1. potassium vanadium bromide K$_{2}$VBr$_{6}$ [Fm-3m, no. 225]: LDA (remark: doubtful: it includes the strain energy of another functional's geometry) energy of formation -1.50 eV per atom
2. VMn2Al5 [I4/mmm]: PBEsol energy of formation -0.24 eV per atom
3. Y$_{2}$La$_{4}$C$_{3}$Se$_{3}$ [C2/m, no. 12]: vdW-DF3-opt1 energy of formation -1.12 eV per atom
4. lanthanum palladium germanide La$_{3}$Pd$_{2}$Ge$_{4}$ [C2/m, no. 12]: r2SCAN energy of formation -1.01 eV per atom
5. Ti$_{2}$WCu$_{4}$Al intermetallic [P2$_{1}$/m, no. 11]: r²SCAN+D3(BJ) (remark: doubtful: it includes the strain energy of another functional's geometry) energy of formation -0.03 eV per atom
6. barium silver antimonide BaAg$_{2}$Sb$_{2}$ [P4/nmm, no. 129]: r2SCAN energy of formation -0.58 eV per atom
7. Cu$_{7}$Zn$_{2}$Ga$_{2}$ intermetallic [Imm2, no. 44]: MS-B86bl (remark: doubtful: it includes the strain energy of another functional's geometry) energy of formation -0.06 eV per atom
8. cadmium magnesium zinc oxide CdMg$_{4}$ZnO$_{6}$ [Cm, no. 8]: r2SCAN energy of formation -2.40 eV per atom
9. vanadium cobalt silicide VCoSi [R-3m, no. 166]: SevenNet-0 (machine-learned potential) energy of formation -0.25 eV per atom
10. Zr$_{3}$Fe$_{2}$Ir intermetallic [P4/mmm, no. 123]: HSE06 (remark: doubtful: it includes the strain energy of another functional's geometry) energy of formation -0.32 eV per atom
11. ordered Al$_{0.75}$Ga$_{0.25}$Se$_{0.5}$S$_{0.5}$ [Cm, no. 8]: r²SCAN+D3(BJ) energy of formation -0.83 eV per atom
12. CdAg$_{2}$SiS$_{2}$Se$_{2}$ [Fmm2, no. 42]: r²SCAN+rVV10 energy of formation -0.50 eV per atom
13. SbAsTe$_{3}$ [C2/m, no. 12]: PET-OMAD-S (machine-learned potential) (remark: doubtful: it includes the strain energy of another functional's geometry) energy of formation -0.05 eV per atom
14. tantalum platinum silicide TaPtSi [Pnma, no. 62]: vdW-DF3-opt1 energy of formation -0.70 eV per atom
15. Al$_{2}$GaN$_{2}$P [P3m1, no. 156]: PET-OMAD-S (machine-learned potential) energy of formation -0.64 eV per atom
16. yttrium palladium selenide Y$_{7}$Pd$_{2}$Se$_{2}$ [Imm2, no. 44]: MACE-MPA-0 (machine-learned potential) energy of formation -0.98 eV per atom